DFT results

| Crystal | Symmetry | System | Functional | Remark | Result |
|---|---|---|---|---|---|
| ZnRh2O4 | Fd-3m | neutral Rh-on-Zn antisite, 56-atom cell, from the pure elements | RPBE | doubtful: it includes the strain energy of another functional's geometry | defect formation energy 3.3 eV |
| KAgBr2 (10-10) | P-3m1 | 7.3 Å thick film | PBE+D3 | doubtful: it includes the strain energy of another functional's geometry | surface energy 0.2 J/m² |